Computed values

1. amorphous SiO2 with 4.1 F per nm², etch step (*O)3SiF + FNO(g) → (*O)2SiF2 + *ONO (FNO breaking the Si-O back bond), at the Si that starts bonded to F at 1.56, O at 1.61, O at 1.62 and O at 1.64 Å, whose 1.64 Å bond breaks, 1.45 nm² cell: RPBE//r²SCAN+rVV10 (remark: not checked against measurements; one patch of a glass that a learned potential made; one site of one small amorphous model; the surface is metastable, as it has a lower form) pre-reaction adsorption energy (negative = favorable) 0.44 eV, product energy relative to the separated reactants -1.08 eV